Calculated properties

[BEEF-vdW on rescaled rev-vdW-DF2 geometries] atomic fluorine incorporated interstitially just below the (111)-oriented Al surface, F coverage of 2.0 atoms/nm², most favorable site at most 2.15 Å beneath the surface (remark: the same calculation in rev-vdW-DF2 missed its lab check on pure metals): ΔE_abs = E(host + F) + ½ E(H2, gas) − E(host) − E(HF, gas) = 0.27 eV
[r2SCAN+rVV10] antiparallel bilayer of HfSe2 on ZrSe2 midway between AbC AcB and AbC BaC stacking, stacking notation starts at the bottom, capitals mark anions, common in-plane lattice imposed on the layers (remark: not checked against measurements): stacking energy with respect to AbC AcB = 14.12 meV per unit cell, interlayer distance between facing atomic planes = 3.268 angstrom, out-of-plane potential difference (top minus bottom, in vacuum) = 28.5 mV
[DLPNO-CCSD(T)/CBS//B3LYP-D4 plus ωB97M-V/SMD solvation] the aqueous cleavage of the B-O bond of B(OH)2-OSi(OH)3 (a cluster model of borosilicate glass) by HF, 3 further explicit waters, etchant at 1 mol/L, associative path (remark: this method missed its lab check; the change with temperature is unreliable): lg(k/s⁻¹) per bond from Eyring theory at 80 °C and c(etchant) = 1 mol/L = 2.3
[r2SCAN ΔSCF on r2SCAN+rVV10 geometries] OH-terminated amorphous SiO2 (4.1 OH nm⁻²), C atom (in a molecule with no bond to the surface; bonded to 3 H and C) of intact adsorbed BuPO3H2, surface coverage 0.69 nm⁻² (remark: its lab check passed, but had no case like this; one small patch, and a learned potential made the glass; the surface is metastable, as it has a lower form): C 1s BE (vs. E_vac of the adsorbate-free surface, one-point calibration to experiment) = 289.78 eV